## ZrRu (110)/AlGaN2 (100) [wurtzite (11-20)] interface, coincidence cell 4
r2SCAN+rVV10 results
remark: this method failed a lab check: work of separation
work of separation: 2.85 J/m2

## rubidium chloride (110)/iridium triphosphide (110) interface
r2SCAN+rVV10 results
work of separation: 0.744 J/m2
smallest cross-interface atomic separation: 2.39 angstrom
interface dipole potential step ΔV: -1.79 eV